Q: What does HSE06-D3(BJ)//r2SCAN+rVV10 give for the reaction O-H* + Sn(OMe)4 → O-Sn(OMe)3* + MeOH (first ligand exchange) on α-cristobalite SiO2(101) at a hydroxyl coverage of 4.9 nm⁻² (one OH per silanol Si) (1.63 nm² cell)?
A: The calculated thin-slab E_g including surface states prior to reaction is 7.75 eV, the energy of the slab's highest occupied state with respect to vacuum prior to reaction is -9.20 eV, the vacuum-referenced LUMO level of the slab prior to the reaction is -1.44 eV, the calculated HOMO–LUMO gap of the thin slab at the TS (including surface states) is 5.45 eV, the calculated thin-slab E_g including surface states after reaction and desorption of any gaseous byproduct is 5.24 eV and the E_HOMO (slab, vs. vacuum, after reaction, any gas product removed) is -7.74 eV.

Task: estimate the HSE06-D3(BJ)//r2SCAN+rVV10 result for the etch step Cl2(g) → Cl (on the site's neighbour Si) + Cl (on the site's own Si), with the surface's Si-Si parted (the first reaction of Cl2 near the Si-Si back bond of (*O)(*Si)(*SiCl)SiCl; O inserted in one of its back bonds) on Si(100)-(2×1), with one Cl on each dimer atom (1.18 nm² cell) (remark: its k-points omit Γ, so the gap may be too wide).
Answer: calculated E_g of the thin slab before reaction, surface states included 2.16 eV, energy of the highest occupied state of the initial slab, referenced to vacuum -6.61 eV, E_LUMO − E_vac of the slab before reaction -4.45 eV, calculated HOMO–LUMO gap of the thin slab at the transition state, including surface states 1.71 eV and calculated thin-slab band gap including surface states with the products adsorbed 2.12 eV